We ran DFT-r2SCAN on the (111) surface of Ir3Ta [Pm-3m] (L12 structure, 15.7 Å slab, relaxed in the 1×1 cell, cut between atomic planes 2.25 Å apart, with Ir and Ta outermost on both sides, for the Ta atom 2.11 Å below the outermost atom) and found that its outward displacement from the bulk site is 0.07 Å, its lateral displacement from the bulk site is 0.00 Å, its Bader charge is 1.81 e and its shortest Ta-Ir distance is 2.627 Å.
We ran r2SCAN+rVV10 on the reaction La-O + NH3 → La-NH2 + H-O of one molecule with one La-O bond in amorphous La2Hf2O7 (at one 2.55 Å bond picked as typical, with the attacked La bonded to 8 O, and the leaving O to 1 Hf and 3 La at angles of 90°, 102° and 103° to the bond) (remark: barely checked against measurements; a learned potential made the glass; other bonds change too; probably about 0.2 eV too low, to judge by coupled cluster on molecules; the search is unsure in glasses with a metal; the energy may include a settling of the glass; a higher saddle may lie on the way) and found that its transition-state energy (relative to the free gas and the empty glass) is 1.61 eV.
We ran DFT-HSE06 on C on O's site next to Zr on Hf's site in HfO2 [Pca21] (charge +1, spin 1/2, on the O site with 4 Hf at a mean 2.18 Å, about C1 symmetry, nucleus: Hf with 6 O at 2.02 to 2.35 Å and 1 C at 2.52 Å, 2.52 Å from the atom with the most spin) (remark: the electron may be partly the host's own) and found that its net spin on the atom (in its Voronoi cell) is 0.038 electrons, its net s spin on the atom (in its PAW sphere) is 0.001 electrons, its net p spin on the atom (in its PAW sphere) is 0.004 electrons and its net d spin on the atom (in its PAW sphere) is 0.023 electrons.
We ran r2SCAN+rVV10//rev-vdW-DF2 on *Ta(CH3)3Cl2 decomposition to *Ta(CH3)2Cl2 + *CH3 over the Al-terminated (110) facet of Al3Ta already covered by 17.9 Ta adatoms per nm² (1.4 nm² cell) (remark: the same calculation in rev-vdW-DF2 missed its lab check on clean surfaces' barriers; DFT didn't follow the whole path; further bonds break past the saddle) and found that its energy of the transition state relative to the gas-phase reactant is -5.98 eV.
When C on O's site next to Ti on Zr's site in monoclinic ZrO2 [P21/c] (charge -1, spin 1/2, on the O site with 4 Zr at a mean 2.21 Å, about C1 symmetry, nucleus: Ti with 6 O at 1.91 to 2.42 Å and 1 C at 1.99 Å, part of the defect, 1.99 Å from the atom with the most spin) is calculated with PBEsol on HSE06 geometries (remark: not checked against measurements; this charge is never the stable one), the quadrupole coupling eQVzz/h of ⁴⁷Ti is -51.4 MHz.
We ran PBEsol ΔSCF on r2SCAN+rVV10 geometries on a Si atom (in H2ISi; bonded to 2 H and I, and to F of the surface) of reacted SiH2I2 (split into FH2ISi (with F from the slab, with no bond to the surface) and I (on Zn)) on fluorinated wurtzite ZnO(10-10), with 11.9 F per nm² (coverage 0.75 per nm²) (remark: not checked against measurements; the surface is metastable, as it has a lower form; other products may be lower) and found that its core-level Si 2p3/2 binding-energy shift (relative to Si bonded to 2 H and 2 I in gaseous SiH2I2) is 0.21 eV.
We ran DFT-r2SCAN on an O atom (bonded to 2 In, 1 Ga and 1 Zn; 2.74 Å from the defect) at an O vacancy holding two H (charge 0; as two H on metals; the missing O was bonded to 3 In and 1 Zn; nearest metals In at 2.1 Å, In at 2.1 Å, Zn at 2.3 Å, In at 2.5 Å and Zn at 2.9 Å) in amorphous In-Ga-Zn oxide (In:Ga:Zn = 3:1:1) (remark: such values missed their lab check; a learned potential made the glass) and found that its quadrupole coupling C_Q of ¹⁷O is -2.27 MHz and its field-gradient asymmetry η is 0.85.
We ran r2SCAN+rVV10 on the band of the O-H stretch of hydrogen-bonded OH bonded to two Al (the higher in wavenumber of 2 such; one mode per cell) at the reacting site before the step O-H* + O-HfCl3* → (O)2HfCl2* + HCl (earlier: HfCl4 binds at O-H and loses Cl as HCl) on α-Al2O3(0001) (hydroxylated, bridging OH: 15.3 nm⁻²) (1.4 nm² cell) (remark: not checked against measurements) and found that its infrared intensity (per cell, field normal to the surface) is 67 km/mol.
When the W-F pair (W_In–F_i) in InGaZnO4 [#10] (Ga and Zn ordered in rows, charge +1, spin 1/2, on the In site with 6 O at a mean 2.19 Å, about Cs symmetry, nucleus: In with 6 O at 2.14 to 2.24 Å, 3.31 Å from the atom with the most spin, mean of 2 alike) is calculated with DD-PBE0 on HSE06 geometries (remark: sensitive to the k-mesh), the quadrupole coupling eQVzz/h of ¹¹⁵In is 193 MHz and the net spin on the atom (in its Voronoi cell) is 0.020 electrons.
When an Mo atom inserted into amorphous Al2SiO5 (charge +1, Fermi level at mid-gap, mean over cells' lowest sites) is calculated with HSE06 on r2SCAN geometries (remark: not checked against measurements; a learned potential made the glass), the solution energy (against a free Mo atom) is -2.15 eV.
We ran LAK ΔSCF on r2SCAN geometries on an O atom (of a hydroxyl; neighbours In at 2.14 Å (which has 6 O), In at 2.25 Å (6 O), In at 2.30 Å (6 O); H at 0.989 Å; 0.99 Å from the defect) at interstitial H (charge +1; as a hydroxyl; nearest metals In at 2.4 Å, In at 2.6 Å, In at 2.7 Å, In at 2.8 Å and In at 3.1 Å) in amorphous In-Ga-Zn oxide (In:Ga:Zn = 10:1:1) (remark: a learned potential made the glass; without the cell's charged background, about 0.2 eV higher per unit of positive charge) and found that its core-level O 1s binding-energy shift (relative to its element's mean in the defect-free film) is 2.03 eV.
We ran r2SCAN on rescaled PBEsol geometries on an unsupported (111) film with a thickness of 4 nm, made of Co [#225] (20 atomic layers, 300 K, current along [10-1]) (remark: not checked against measurements; a lower magnetic state may have been missed) and found that its ballistic conductance per width is 59.4 G₀/nm, its ballistic conductance per cross-sectional area is 1.13 ×10¹⁵ S/m², its ratio to the bulk's ballistic conductance per area is 0.873, its ratio to the bulk's conductivity (at the same constant relaxation time) is 0.861 and its share of the ballistic conductance in the majority spin channel is 50 %.
When the polar Pca2₁ phase of Hf0.75Zr0.25O2 with 6.25 cat.% Ge (stress-free, one quasi-random Hf23Zr7Ge2O64 cell, uniform polarization reversal with the polar and spacer layers swapping roles) is calculated with DFT (LDA) (remark: the same calculation in r2SCAN+rVV10 missed its lab check; another path to the same state is lower; real films switch at far lower fields), the intrinsic coercive field from the path's steepest slope (forward) is 15.8 MV/cm and the intrinsic coercive field from the path's steepest slope (backward) is 16.0 MV/cm.
We ran PBEsol on r2SCAN geometries on an extra Ru atom in amorphous Ge2As3Se5 (mean over cells' lowest sites) (remark: not checked against measurements; a learned potential made the glass; the guest binds to a flaw of the glass in some cells; charge or spin leaves the guest in some cells) and found that its transition level above valence band (0/-1) is 0.80 eV.
We ran r2SCAN with HSE06 band edges on Se at the O position (SeO) in Pb2ZrTiO6 [#160] (on the 9b site with 1 Ti + 1 Zr neighbours at a mean 2.05 Å) (remark: a lower state may be missing; a further charge may be stable) and found that its highest stable charge is 6 e and its lowest stable charge is 0.00 e.
When Al at the La position (AlLa) in hexagonal La2O3 (charge -1, Cs but nearly C3v symmetry, local vibrational mode: the 4th highest of 4, mainly a stretch of O-Al) is calculated with DFT-r2SCAN (remark: its lab check passed, but had no case like this), the isotope shift of the harmonic wavenumber (¹⁸O in place of ¹⁶O at an O 1.81 Å from the defect's Al) is -11.5 cm-1.
We ran r2SCAN + one-dimensional multiphonon theory with HSE06 coupling on Co at the Ti position (CoTi) in rutile TiO2 (net spin 2 μB at charge +1 and 1 μB at charge 0) (remark: one charge is never the lowest (negative U); the same atoms are lower as another defect; one charge would lose its carrier to a band; depends on the cell's size; the host also self-traps holes; from an extrapolated curve; such values missed their lab check badly, and real capture can be far faster) and found that its direct multiphonon capture cross-section at 300 K (hole capture at charge 0) is 2.6e-17 cm².
When a single Cl atom on free-standing graphene with a divacancy whose 4 edge carbons are substituted by O is calculated with rev-vdW-DF2 on r2SCAN+rVV10 geometries (remark: r2SCAN+rVV10 missed the one such barrier measured; bonds of the sheet break open; partly strain, at r2SCAN+rVV10's lattice constant), the energy relative to the free atom (at the transition state for passing through) is 0.68 eV, the energy relative to ½ Cl2 (at the transition state for passing through) is 2.10 eV and the energy relative to an adatom on the pristine sheet (at the transition state for passing through) is 1.75 eV.
We ran rev-vdW-DF2 on r2SCAN+rVV10 geometries on one H2O molecule in amorphous Hf2Si2O5N2 network (at one cell's lowest site, centred 2.15 Å from the nearest atom of the undisturbed glass, closest contact H to O 1.29 Å) (remark: not checked against measurements; a learned potential made the glass; for the intact gas, which may also react with the glass) and found that its solution energy (from the free gas, negative if bound) is -0.68 eV.
We ran DFT-r2SCAN on Ti substituting for Al at the coincidence interface of Al-terminated θ-CuAl2(001) with Ti(0001) (substituting on the most compressed Al site, one solute atom per 1.08 nm², matched at 3:15 surface cells, rotated by 15°, Ti strained by 0.1% and -3.6%) (remark: not checked against measurements; an idealized interface, with no sites tried inside the Ti; the partner has distorted; the host has moments that may be an artifact; the interface was relaxed in a higher electronic state) and found that its segregation energy from a substitutional site in bulk CuAl2 (negative if bound) is 0.73 eV.
When the gas-phase reaction GeH3NH2 + NH3 → GeH2(NH2)2 + H2 is calculated with ωB97M-V//ωB97X-D3(BJ), the reaction enthalpy at 298 K is -3.6 kJ/mol, the Gibbs energy of reaction at 100 °C and 1 bar is 7.3 kJ/mol, the Gibbs energy of reaction at 200 °C and 1 bar is 9.6 kJ/mol, the Gibbs energy of reaction at 300 °C and 1 bar is 11.5 kJ/mol and the Gibbs energy of reaction at 400 °C and 1 bar is 13.2 kJ/mol.
We ran r2SCAN+rVV10 on the band of the symmetric Si-C stretch of CH3 bonded to Si (mixed with the symmetric Si-O stretch of O bonded to two Si; one mode per cell) at the reacting site before the step O-SiMe3* + MgCp2 → O-Mg(C5H5)* + Si(C5H5)Me3 (earlier: SiMe3(NMe2) binds at O-H and loses NMe2 as HNMe2) on low-cristobalite SiO2(101) (single-silanol coverage: 4.9 nm⁻²) (1.6 nm² cell) (remark: not checked against measurements; less sure, as it couples to atoms that were held) and found that its infrared intensity (per cell, field normal to the surface) is 5.9 km/mol.
We ran DFT-HSE06 on the B-Be pair (BSi–BeSi) in 4H-SiC (4H polytype, charge 0, spin 1/2, on the hexagonal site of Si and the hexagonal site of Si, about C1 symmetry, nucleus: Be with 3 C at 1.77 to 1.82 Å, part of the defect, 1.82 Å from the atom with the most spin) (remark: the cell is far too small for this state) and found that its net p spin on the atom (in its PAW sphere) is 0.014 electrons.
We ran B2GP-PLYP-D3(BJ)//ωB97X-D3(BJ) on the removal of N2 from gaseous Fe(CO)4(N2) to leave Fe(CO)4 (remark: not checked against measurements; the double hybrid and the other functionals disagree; a ground state's spin is unsure; spin-contaminated) and found that its bond dissociation energy at 0 K is 1.94 eV.